Relaxed structures from a DFT study of interstitial H near the interface of Al2O3 on Si(001)

They can include metastable forms and reference structures, such as a clean host or a free molecule. Learned potentials proposed many of the starting structures, and made any amorphous part.

A periodic cell (Al54H5O93Si104, net moment 1 μB), relaxed in r2SCAN:
256
Lattice="10.8885 0 0 0 10.8885 0 0.0498 0.3116 31.9149" pbc="T T T"
O 1.451 4.246 0.033
O 4.035 7.096 0.105
Si 8.369 2.582 0.545
Si 0.237 5.298 0.523
Si 5.106 5.923 0.529
Si 6.005 10.432 0.49
Si 7.737 8.765 0.635
Si 10.696 0.441 0.677
Si 2.564 3.191 0.69
Si 3.043 8.258 0.711
Si 6.867 1.341 1.838
Si 1.383 6.965 1.803
Si 6.805 6.976 1.835
Si 9.565 4.168 1.87
Si 9.494 9.698 1.879
Si 1.432 1.552 1.952
Si 4.105 4.344 1.978
Si 4.313 9.682 1.996
Si 5.516 2.844 3.148
Si 2.843 0.16 3.229
Si 8.206 5.593 3.157
Si 0.036 8.318 3.17
Si 8.209 0.14 3.344
Si 0.008 2.859 3.316
Si 2.709 5.664 3.307
Si 5.544 8.272 3.369
Si 6.857 4.222 4.541
Si 1.42 9.678 4.548
Si 4.158 1.542 4.594
Si 1.383 4.252 4.638
Si 9.559 6.96 4.558
Si 9.569 1.504 4.679
Si 4.107 6.964 4.67
Si 6.882 9.647 4.702
Si 5.495 5.568 5.947
Si 0.077 0.131 5.962
Si 5.49 0.162 5.985
Si 2.773 2.881 5.959
Si 8.194 2.894 5.974
Si 0.022 5.617 5.969
Si 2.751 8.342 5.98
Si 8.249 8.288 6.007
Si 1.424 1.504 7.329
Si 6.852 1.523 7.348
Si 4.133 4.234 7.319
Si 9.56 4.247 7.335
Si 6.849 6.933 7.333
Si 1.4 6.97 7.338
Si 4.115 9.688 7.344
Si 9.613 9.669 7.336
Si 2.762 0.145 8.715
Si 8.238 0.144 8.679
Si 0.042 2.868 8.677
Si 5.476 2.886 8.688
Si 2.781 5.597 8.679
Si 8.213 5.598 8.706
Si 0.061 8.329 8.711
Si 5.487 8.314 8.69
Si 4.13 1.518 10.043
Si 1.405 4.236 10.027
Si 6.839 4.24 10.048
Si 6.874 9.676 10.044
Si 9.585 1.496 10.065
Si 4.138 6.944 10.069
Si 9.572 6.983 10.05
Si 1.4 9.678 10.098
Si 5.543 0.199 11.373
Si 2.738 2.847 11.383
Si 8.199 2.876 11.381
Si 0.055 5.623 11.373
Si 5.531 5.607 11.445
Si 2.773 8.303 11.428
Si 8.209 8.313 11.437
Si 0.026 0.133 11.479
Si 4.142 4.177 12.694
Si 9.544 4.291 12.698
Si 4.199 9.702 12.682
Si 1.402 1.515 12.81
Si 1.389 6.94 12.791
Si 6.899 1.55 12.928
Si 6.9 6.961 12.856
Si 9.521 9.659 12.856
H 7.89 2.569 13.737
Si 2.811 5.513 14.017
Si 10.831 2.925 14.057
Si 5.522 8.411 14.108
Si 2.844 10.984 14.066
Si 5.391 2.871 14.198
Si 8.257 5.556 14.229
Si 10.872 8.263 14.178
Si 8.159 10.972 14.315
Si 4.141 6.966 15.268
Si 1.428 4.178 15.369
Si 1.425 9.669 15.379
Si 9.489 1.635 15.528
Si 6.798 4.191 15.547
Si 4.075 1.457 15.577
Si 9.582 6.925 15.693
Si 6.749 9.65 15.745
Si 0.451 0.595 16.437
Si 2.143 2.275 16.587
Si 2.663 8.132 16.622
Si 5.669 5.896 16.665
Si 0.509 5.795 16.765
Si 7.938 2.718 17.044
Si 5.578 0.417 17.107
Si 7.959 8.074 17.053
O 1.564 7.009 17.168
O 6.839 6.879 17.332
O 6.952 1.37 17.518
H 4.848 5.365 17.771
O 3.591 8.715 17.797
H 0.144 0.3 17.865
O 2.196 2.355 18.249
O 0.427 5.029 18.212
O 8.515 8.736 18.412
O 8.27 3.343 18.474
O 5.178 0.366 18.744
Al 1.611 0.847 19.293
Al 1.067 3.623 19.255
O 1.512 10.021 19.286
Al 7.017 0.881 19.416
Al 3.734 8.269 19.458
O 8.779 0.606 19.607
O 2.51 4.67 19.59
O 5.436 7.622 19.597
O 0.34 2.049 19.685
O 5.437 4.695 19.826
Al 1.169 6.045 19.753
O 7.931 5.616 19.863
Al 8.647 9.632 19.942
Al 6.268 6.163 20.021
O 2.255 7.47 20.006
Al 7.622 3.778 20.147
O 10.698 7.204 20.096
O 6.578 2.29 20.323
O 6.905 10.159 20.325
Al 4.431 0.2 20.432
Al 0.864 8.777 20.359
O 2.889 1.046 20.519
Al 9.828 1.601 20.632
Al 3.917 4.426 20.57
O 0.291 4.676 20.583
Al 9.129 6.632 20.707
O 4.282 9.392 20.717
O 10.178 9.628 20.806
Al 6.026 8.703 20.984
O 8.089 8.109 21.094
O 9.069 3.134 21.162
O 4.139 3.035 21.628
O 6.112 6.625 21.778
O 5.227 0.728 21.936
O 10.617 0.931 22.046
O 3.417 5.496 21.998
Al 2.818 1.908 22.066
Al 5.853 2.497 22.071
O 6.931 4.057 22.057
Al 10.444 4.436 22.149
O 1.387 9.21 22.115
O 9.091 5.691 22.237
O 1.53 3.115 22.381
Al 10.651 10.035 22.519
Al 4.66 6.467 22.749
O 6.225 9.136 22.749
O 7.372 1.668 22.912
Al 8.216 8.445 22.896
Al 6.675 10.929 22.917
Al 8.33 3.118 22.973
Al 2.183 4.646 22.973
O 0.729 5.605 23.059
Al 7.23 5.575 23.099
O 10.005 8.304 23.182
O 2.183 0.892 23.339
O 3.99 7.961 23.268
O 8.361 10.218 23.256
O 10.075 3.17 23.448
Al 2.437 8.768 23.412
Al 0.433 1.808 23.514
O 5.298 2.729 23.97
O 5.495 5.57 23.984
Al 10.913 6.991 23.95
O 7.663 7.147 23.962
O 10.761 10.819 24.248
O 7.957 4.347 24.311
Al 4.99 9.176 24.283
O 3.001 4.129 24.425
O 5.745 10.826 24.511
O 1.474 7.841 24.578
Al 4.761 4.206 24.708
O 3.213 9.758 24.727
Al 9.145 10.485 24.842
Al 2.156 0.445 25.092
Al 5.084 1.422 25.095
O 1.046 2.059 25.299
O 10.257 6.16 25.359
Al 8.876 5.062 25.594
O 3.455 1.577 25.706
Al 7.408 7.678 25.65
O 5.719 8.287 25.651
O 8.561 9.048 25.705
Al 2.321 3.165 25.853
O 8.57 0.613 26.189
Al 2.011 8.442 26.2
O 7.726 6.096 26.448
O 1.444 10.223 26.437
O 4.5 4.345 26.486
O 1.855 4.917 26.546
O 5.885 2.021 26.566
O 9.879 4.225 26.812
O 3.479 7.439 26.761
Al 0.289 5.747 26.914
Al 3.396 5.705 27.062
Al 7.365 1.374 27.178
O 0.809 7.523 27.184
Al 5.192 8.111 27.42
Al 8.236 9.754 27.368
O 2.738 2.897 27.736
Al 4.733 2.866 27.678
O 7.258 8.29 27.685
Al 0.415 10.864 27.742
Al 9.681 2.981 27.995
O 9.945 9.724 27.963
O 7.97 2.652 28.178
Al 7.622 6.59 28.174
O 7.059 10.89 28.216
O 10.623 1.522 28.336
O 5.662 6.544 28.266
O 4.687 9.428 28.38
O 9.445 6.887 28.529
Al 10.652 8.132 28.485
O 0.524 5.228 28.682
O 4.436 1.355 28.773
O 3.323 5.281 28.846
Al 2.707 1.543 28.948
Al 1.913 4.195 28.877
O 1.804 10.941 28.932
O 5.607 3.778 28.956
Al 5.459 10.756 29.118
O 7.966 5.226 29.297
Al 5.007 5.401 29.417
Al 7.289 3.639 29.53
Al 9.82 5.411 29.617
O 9.912 3.516 29.684
O 1.651 2.693 29.897
O 0.574 8.577 29.89
Al 10.855 2.075 30.18
Al 1.408 9.942 30.374
O 5.709 10.921 30.837
O 0.396 0.428 31.029
O 5.53 5.556 31.035
O 7.537 3.159 31.153
O 10.295 6.019 31.166
H 8.206 8.7 31.165
H 3.433 2.881 31.528
O 2.631 9.624 31.5
O 9.788 1.987 31.882

A periodic cell (Al54H5O93Si104, net moment 1 μB), relaxed in r2SCAN:
256
Lattice="10.8885 0 0 0 10.8885 0 0.0498 0.3116 31.9149" pbc="T T T"
O 1.463 4.24 0.019
O 4.048 7.085 0.094
Si 8.376 2.571 0.54
Si 0.248 5.288 0.516
Si 5.118 5.913 0.522
Si 6.015 10.42 0.482
Si 7.746 8.75 0.616
Si 10.705 0.428 0.668
Si 2.574 3.18 0.674
Si 3.055 8.247 0.699
Si 6.879 1.324 1.83
Si 1.398 6.951 1.792
Si 6.82 6.962 1.824
Si 1.445 1.539 1.938
Si 9.579 4.152 1.863
Si 9.508 9.677 1.858
Si 4.117 4.328 1.964
Si 4.326 9.667 1.988
Si 5.527 2.827 3.134
Si 8.22 5.578 3.147
Si 2.856 0.145 3.216
Si 0.049 8.301 3.156
Si 8.226 0.116 3.324
Si 0.024 2.842 3.306
Si 2.723 5.646 3.293
Si 5.559 8.255 3.357
Si 6.871 4.201 4.526
Si 9.576 6.942 4.545
Si 1.435 9.659 4.532
Si 4.172 1.526 4.582
Si 1.402 4.233 4.625
Si 9.584 1.477 4.659
Si 4.124 6.941 4.655
Si 6.905 9.626 4.685
Si 0.091 0.108 5.946
Si 5.508 5.544 5.933
Si 5.518 0.146 5.96
Si 2.789 2.863 5.951
Si 8.209 2.864 5.95
Si 0.04 5.596 5.953
Si 2.769 8.321 5.96
Si 8.265 8.266 5.997
Si 1.436 1.479 7.312
Si 6.867 1.506 7.339
Si 4.152 4.211 7.314
Si 9.581 4.209 7.305
Si 1.42 6.948 7.32
Si 6.87 6.9 7.317
Si 9.628 9.65 7.324
Si 4.151 9.666 7.307
Si 2.805 0.124 8.666
Si 8.256 0.129 8.671
Si 0.053 2.84 8.666
Si 5.496 2.868 8.691
Si 8.228 5.541 8.673
Si 2.796 5.576 8.668
Si 0.079 8.304 8.69
Si 5.508 8.289 8.664
Si 4.14 1.491 10.028
Si 1.421 4.207 10.013
Si 4.163 6.926 10.049
Si 9.59 6.922 9.996
Si 1.459 9.654 10.037
Si 6.888 9.652 10.02
Si 9.587 1.488 10.071
Si 6.87 4.21 10.061
Si 0.119 0.135 11.393
Si 5.538 0.154 11.359
Si 2.758 2.833 11.376
Si 8.196 2.838 11.439
Si 0.064 5.586 11.355
Si 5.556 5.604 11.432
Si 8.218 8.236 11.36
Si 2.789 8.273 11.406
Si 9.774 9.441 12.594
Si 4.165 4.179 12.676
Si 9.547 4.283 12.705
Si 4.191 9.677 12.67
Si 1.414 1.51 12.812
Si 6.784 1.519 12.831
Si 1.43 6.883 12.764
Si 6.917 6.96 12.861
H 8.865 10.287 13.629
Si 2.845 5.493 14.004
Si 10.837 2.933 14.06
Si 0.062 8.199 14.149
Si 5.534 8.425 14.109
Si 2.868 10.988 14.06
Si 5.421 2.88 14.168
Si 8.274 5.557 14.232
Si 7.875 0.4 14.546
Si 4.152 6.968 15.26
Si 1.436 9.67 15.349
Si 1.44 4.185 15.364
Si 6.816 4.184 15.541
Si 4.096 1.48 15.565
Si 9.489 1.728 15.601
Si 9.592 6.945 15.675
Si 6.676 9.693 15.804
Si 0.437 0.585 16.412
Si 2.138 2.272 16.573
Si 5.692 5.906 16.648
Si 2.668 8.138 16.612
Si 0.513 5.806 16.754
Si 7.97 8.113 17.04
Si 5.547 0.452 17.147
Si 7.923 2.747 17.093
O 1.57 7.016 17.155
O 6.861 6.902 17.293
O 6.933 1.397 17.573
H 0.142 0.274 17.84
H 4.901 5.364 17.77
O 3.583 8.723 17.794
O 2.179 2.349 18.237
O 0.422 5.044 18.202
O 8.525 8.755 18.409
O 8.245 3.381 18.516
O 5.141 0.411 18.782
Al 1.047 3.631 19.247
Al 1.597 0.857 19.295
O 1.503 10.031 19.284
Al 6.995 0.898 19.446
Al 3.725 8.279 19.455
O 8.761 0.624 19.628
O 2.492 4.67 19.596
O 5.43 7.636 19.59
O 0.321 2.057 19.678
O 5.418 4.708 19.841
Al 1.154 6.053 19.755
O 7.912 5.635 19.881
Al 8.637 9.647 19.945
Al 6.25 6.176 20.031
O 2.245 7.477 20.002
O 10.688 7.216 20.102
Al 7.603 3.799 20.182
O 6.891 10.164 20.321
O 6.566 2.307 20.355
Al 0.854 8.788 20.36
Al 4.403 0.211 20.455
O 2.859 1.057 20.537
Al 9.816 1.617 20.641
Al 3.898 4.433 20.58
O 0.263 4.686 20.574
Al 9.12 6.644 20.718
O 4.268 9.398 20.722
O 10.171 9.643 20.807
Al 6.014 8.713 20.988
O 8.082 8.123 21.1
O 9.061 3.148 21.186
O 4.119 3.043 21.641
O 6.095 6.648 21.783
O 5.216 0.734 21.949
O 3.402 5.508 22.004
O 10.61 0.945 22.051
Al 2.786 1.93 22.073
Al 5.836 2.508 22.089
O 6.918 4.073 22.071
O 1.378 9.223 22.116
Al 10.436 4.435 22.152
O 9.083 5.7 22.248
O 1.501 3.139 22.381
Al 10.642 10.047 22.52
Al 4.647 6.478 22.754
O 6.214 9.149 22.754
O 7.358 1.68 22.93
Al 8.204 8.458 22.9
Al 6.664 10.941 22.928
Al 8.319 3.129 22.991
Al 2.169 4.661 22.981
O 0.716 5.619 23.057
Al 7.221 5.589 23.11
O 9.995 8.318 23.186
O 3.979 7.971 23.275
O 8.35 10.231 23.26
O 2.165 0.915 23.351
Al 2.426 8.78 23.415
Al 0.411 1.811 23.534
O 10.062 3.178 23.47
O 5.285 2.74 23.977
O 5.483 5.581 23.987
Al 10.899 7.001 23.951
O 7.653 7.16 23.967
O 7.941 4.359 24.323
Al 4.981 9.186 24.287
O 10.748 10.835 24.25
O 2.99 4.132 24.426
O 5.738 10.834 24.523
O 1.463 7.851 24.579
Al 4.749 4.217 24.712
O 3.204 9.774 24.724
Al 9.134 10.496 24.845
Al 2.15 0.455 25.1
Al 5.076 1.432 25.101
O 1.036 2.066 25.317
O 10.249 6.167 25.362
Al 8.87 5.07 25.6
O 3.448 1.586 25.716
Al 7.399 7.688 25.657
O 5.709 8.295 25.655
O 8.552 9.059 25.708
Al 2.311 3.175 25.86
O 8.567 0.625 26.193
Al 1.999 8.445 26.202
O 1.434 10.226 26.436
O 4.489 4.354 26.489
O 1.848 4.927 26.541
O 7.72 6.106 26.453
O 5.881 2.031 26.568
O 9.873 4.232 26.818
O 3.468 7.445 26.763
Al 0.282 5.751 26.915
Al 3.385 5.712 27.067
Al 7.359 1.382 27.18
O 0.799 7.527 27.185
Al 5.182 8.116 27.422
Al 8.23 9.76 27.373
O 2.73 2.908 27.742
Al 4.724 2.872 27.678
O 7.253 8.296 27.689
Al 0.408 10.867 27.741
Al 9.677 2.984 27.997
O 9.939 9.728 27.968
O 7.966 2.657 28.182
Al 7.616 6.596 28.179
O 7.051 10.896 28.215
O 10.618 1.523 28.337
O 5.655 6.55 28.267
O 4.677 9.433 28.38
O 9.439 6.891 28.536
Al 10.645 8.136 28.489
O 0.521 5.232 28.683
O 4.43 1.36 28.773
Al 2.701 1.546 28.945
Al 1.908 4.199 28.893
O 3.316 5.288 28.851
O 1.803 10.941 28.924
O 5.601 3.781 28.955
Al 5.453 10.761 29.115
O 7.962 5.229 29.299
Al 5.003 5.404 29.415
Al 7.282 3.643 29.533
Al 9.816 5.412 29.619
O 9.912 3.518 29.686
O 1.646 2.69 29.901
O 0.577 8.575 29.89
Al 10.851 2.072 30.178
Al 1.417 9.938 30.366
O 5.711 10.92 30.833
O 0.404 0.422 31.02
O 5.542 5.546 31.028
H 8.208 8.683 31.144
O 7.539 3.156 31.152
O 10.299 6.016 31.167
H 3.444 2.873 31.51
O 2.642 9.615 31.489
O 9.792 1.974 31.873

A periodic cell (Al54H5O93Si104, charge +1), relaxed in r2SCAN:
256
Lattice="10.8885 0 0 0 10.8885 0 0.0498 0.3116 31.9149" pbc="T T T"
O 1.45 4.237 0.026
O 4.027 7.082 0.103
Si 8.364 2.571 0.541
Si 0.236 5.288 0.518
Si 5.101 5.912 0.526
Si 5.998 10.42 0.481
Si 7.727 8.75 0.623
Si 10.688 0.429 0.671
Si 2.559 3.178 0.683
Si 3.037 8.246 0.706
Si 6.858 1.326 1.829
Si 1.377 6.952 1.797
Si 6.798 6.964 1.83
Si 1.424 1.54 1.945
Si 9.561 4.156 1.863
Si 9.484 9.682 1.867
Si 4.098 4.33 1.972
Si 4.308 9.67 1.99
Si 5.505 2.825 3.137
Si 8.198 5.577 3.148
Si 2.833 0.144 3.218
Si 0.023 8.301 3.158
Si 8.195 0.12 3.331
Si 10.888 2.844 3.309
Si 2.699 5.647 3.298
Si 5.534 8.257 3.361
Si 6.847 4.202 4.526
Si 9.549 6.943 4.547
Si 1.407 9.66 4.532
Si 4.146 1.525 4.584
Si 1.375 4.235 4.63
Si 9.554 1.485 4.661
Si 4.097 6.945 4.657
Si 6.871 9.628 4.695
Si 0.057 0.11 5.942
Si 5.481 5.543 5.929
Si 5.477 0.143 5.973
Si 2.761 2.861 5.951
Si 8.182 2.872 5.958
Si 0.011 5.599 5.957
Si 2.735 8.322 5.961
Si 8.235 8.265 5.998
Si 1.396 1.482 7.307
Si 6.839 1.504 7.334
Si 4.124 4.212 7.308
Si 9.549 4.224 7.317
Si 6.834 6.9 7.316
Si 1.389 6.951 7.324
Si 4.098 9.666 7.324
Si 9.598 9.65 7.321
Si 2.73 0.119 8.682
Si 8.224 0.126 8.667
Si 0.024 2.845 8.665
Si 5.469 2.866 8.679
Si 2.766 5.575 8.663
Si 8.194 5.559 8.69
Si 0.044 8.308 8.693
Si 5.466 8.281 8.661
Si 4.091 1.495 9.998
Si 1.391 4.214 10.011
Si 9.558 6.949 10.018
Si 6.851 9.642 10.006
Si 9.562 1.484 10.061
Si 6.84 4.203 10.056
Si 4.124 6.919 10.052
Si 1.382 9.654 10.081
Si 5.472 0.138 11.309
Si 2.734 2.834 11.364
Si 8.178 2.827 11.425
Si 0.031 5.594 11.353
Si 5.525 5.586 11.425
Si 2.743 8.266 11.408
Si 8.185 8.272 11.394
Si 0.018 0.13 11.459
Si 4.153 4.155 12.679
Si 9.525 4.278 12.7
Si 4.161 9.661 12.659
Si 1.41 1.495 12.795
Si 6.761 1.461 12.768
Si 1.369 6.905 12.777
Si 6.893 6.934 12.841
Si 9.527 9.608 12.798
Si 10.908 2.987 14.023
Si 2.83 5.508 14.001
Si 5.502 8.383 14.082
Si 7.905 10.768 14.086
Si 2.852 10.975 14.057
Si 5.43 2.831 14.157
Si 8.265 5.554 14.227
Si 10.861 8.239 14.171
H 8.659 1.031 14.938
Si 4.135 6.953 15.273
Si 1.424 9.656 15.345
Si 1.481 4.193 15.392
Si 6.805 4.177 15.512
Si 4.098 1.449 15.563
Si 9.719 1.925 15.727
Si 9.588 6.911 15.698
Si 6.697 9.608 15.769
Si 0.501 0.563 16.477
Si 2.183 2.274 16.614
Si 2.663 8.139 16.625
Si 5.668 5.87 16.655
Si 0.521 5.797 16.777
Si 5.594 0.443 17.113
Si 7.908 2.787 17.092
Si 7.966 8.049 17.057
O 1.56 7.025 17.167
O 6.849 6.845 17.308
O 6.996 1.377 17.483
H 4.869 5.306 17.76
O 3.6 8.73 17.784
H 0.144 0.257 17.885
O 0.437 5.026 18.213
O 2.235 2.356 18.267
O 8.507 8.741 18.402
O 8.23 3.407 18.508
O 5.205 0.398 18.741
Al 1.632 0.859 19.329
Al 1.079 3.637 19.279
O 1.532 10.035 19.281
Al 7.033 0.89 19.441
Al 3.751 8.286 19.453
O 8.791 0.62 19.601
O 2.522 4.685 19.595
O 5.454 7.643 19.572
O 0.344 2.058 19.667
O 5.449 4.713 19.831
Al 1.184 6.06 19.777
O 7.936 5.644 19.881
Al 8.654 9.635 19.946
Al 6.274 6.186 20.028
O 2.27 7.487 19.997
O 10.712 7.216 20.103
Al 7.604 3.81 20.197
O 6.581 2.3 20.333
O 6.913 10.165 20.318
Al 0.88 8.793 20.365
Al 4.451 0.215 20.452
O 2.907 1.058 20.542
Al 9.836 1.616 20.637
Al 3.929 4.442 20.584
O 0.295 4.689 20.587
Al 9.143 6.645 20.728
O 4.299 9.405 20.71
O 10.192 9.645 20.795
Al 6.039 8.704 20.996
O 8.104 8.126 21.1
O 9.074 3.144 21.168
O 4.153 3.048 21.635
O 6.105 6.667 21.773
O 5.245 0.736 21.949
O 10.64 0.943 22.037
O 3.424 5.515 22
Al 2.826 1.933 22.085
Al 5.86 2.507 22.094
O 6.937 4.076 22.059
O 1.397 9.228 22.114
Al 10.465 4.444 22.166
O 9.104 5.695 22.249
O 1.537 3.142 22.369
Al 10.654 10.047 22.519
Al 4.664 6.487 22.758
O 6.241 9.153 22.755
O 7.384 1.684 22.918
Al 8.222 8.462 22.908
Al 6.691 10.943 22.935
Al 8.347 3.13 22.985
Al 2.194 4.664 22.983
O 0.741 5.625 23.062
Al 7.241 5.588 23.117
O 10.014 8.315 23.178
O 2.189 0.915 23.35
O 3.996 7.982 23.269
O 8.38 10.237 23.25
Al 2.444 8.792 23.421
Al 0.436 1.803 23.531
O 10.089 3.174 23.454
O 5.309 2.739 23.974
O 5.505 5.576 23.977
Al 10.92 7.007 23.961
O 7.669 7.159 23.966
O 10.763 10.842 24.242
O 7.967 4.355 24.315
Al 4.997 9.194 24.292
O 3.013 4.131 24.423
O 5.764 10.84 24.523
O 1.479 7.864 24.583
Al 4.77 4.216 24.716
O 3.23 9.787 24.72
Al 9.152 10.504 24.847
Al 2.176 0.461 25.106
Al 5.097 1.435 25.106
O 1.057 2.067 25.31
O 10.261 6.169 25.363
Al 8.883 5.07 25.603
O 3.469 1.595 25.718
Al 7.412 7.688 25.661
O 5.72 8.291 25.65
O 8.562 9.064 25.697
Al 2.325 3.182 25.863
O 8.58 0.63 26.191
Al 2.009 8.445 26.214
O 7.725 6.099 26.448
O 1.452 10.229 26.435
O 4.499 4.355 26.49
O 1.857 4.932 26.53
O 5.897 2.038 26.57
O 9.885 4.231 26.817
O 3.479 7.445 26.762
Al 0.292 5.75 26.92
Al 3.391 5.711 27.068
Al 7.373 1.383 27.183
O 0.81 7.526 27.19
Al 5.191 8.114 27.419
Al 8.24 9.76 27.368
O 2.734 2.91 27.746
Al 4.733 2.872 27.68
O 7.268 8.292 27.675
Al 0.419 10.867 27.741
Al 9.687 2.985 27.999
O 9.949 9.727 27.96
O 7.977 2.658 28.185
Al 7.624 6.591 28.176
O 7.062 10.894 28.212
O 10.628 1.524 28.337
O 5.666 6.552 28.27
O 4.687 9.434 28.372
O 9.449 6.884 28.525
Al 10.65 8.135 28.49
O 0.531 5.226 28.685
O 4.436 1.359 28.768
Al 2.708 1.544 28.948
Al 1.918 4.197 28.906
O 3.322 5.289 28.852
O 1.807 10.94 28.931
O 5.607 3.783 28.956
Al 5.459 10.76 29.11
O 7.968 5.229 29.3
Al 5.01 5.406 29.416
Al 7.287 3.642 29.532
Al 9.821 5.41 29.617
O 9.918 3.517 29.69
O 1.655 2.686 29.909
O 0.57 8.575 29.896
Al 10.856 2.071 30.179
Al 1.409 9.939 30.372
O 5.702 10.917 30.831
O 0.393 0.422 31.026
O 5.533 5.548 31.035
O 7.531 3.156 31.153
O 10.293 6.019 31.168
H 8.194 8.679 31.154
H 3.435 2.866 31.528
O 2.628 9.619 31.501
O 9.78 1.976 31.881
